We ran r2SCAN+SOC on NaEuS₂ [R3̄m] and found that its net spin moment is 1.50 μB/atom.